crystal; symmetry; method; remark; enthalpy of mixing ΔH_mix from the P4/nmm end members BaGaAl and BaGaSi [meV per atom]
Ba₄Ga₄Al₃Si (barium gallium aluminum silicide); I4̄2m; PBEsol+D3(BJ); doubtful: it includes the strain energy of another functional's geometry; 13.83